crystal & space group & case & functional & remark & ³¹P isotropic hyperfine interaction a$_{iso}$ [MHz] & axial hyperfine parameter b of phosphorus-31 (with A∥ = a + 2b) [MHz] \\
\hline
zinc-blende GaP & F-43m & N on P's site next to interstitial H, charge 0, spin 1/2, about C3v symmetry, nucleus: P with 4 Ga at 2.35 to 2.36 Å, 5.81 Å from the atom with the most spin, mean of 3 alike & DD-PBE0 on HSE06 geometries & the isotropic part lacks core polarization & 58.7 & 6.04 \\
InP & - & substitutional Si on the P site, charge 0, spin 1/2, about Cs symmetry, nucleus: P with 4 In at 2.56 to 2.59 Å, 4.14 Å from the atom with the most spin, mean of 2 alike & r2SCAN on HSE06 geometries & sensitive to the k-mesh; the isotropic part lacks core polarization & 30.4 & 19.6 \\